At the r2SCAN on r2SCAN+rVV10 geometries level, a Zr atom (in C3H9NOZr; bonded to N and O, and to 3 O of the surface) of the adsorbed product of the step (O)2Zr(NEtMe)2* + H2O → (O)2Zr(NEtMe)(OH)* + HNEtMe (earlier: Zr(NEtMe)4 binds at O-H and loses NEtMe as HNEtMe, then the grafted group loses NEtMe as HNEtMe to another O-H) on hydroxylated m-ZrO2(-111) at a bridging OH coverage of 4.5 nm⁻² (coverage 0.75 per nm²) (remark: the product may have lower forms) shows a Bader charge on Zr in the ground state of 2.51 e, a Bader charge on core-ionised Zr, counting the hole's positive charge of 2.51 e and a Bader electrons gained by the adsorbate upon core-hole creation (overestimates the charge transfer) of 0.56.
According to r²SCAN, a fluorine–vacancy defect pair (FO–VO) in zircon (ZrSiO4) (charge +1) has an average Bader charge of 2 Zr atoms 3.3 Å from the defect center of 2.75 e, an average Bader charge of 2 O atoms 3.3 Å from the defect center of -1.48 e, a Bader charge of one O atom 3.6 Å from the defect center of -1.49 e, a Bader charge of one O atom 3.7 Å from the defect center of -1.49 e, a Bader charge of one O atom 3.8 Å from the defect center of -1.49 e and a Bader charge of one O atom 4.5 Å from the defect center of -1.47 e.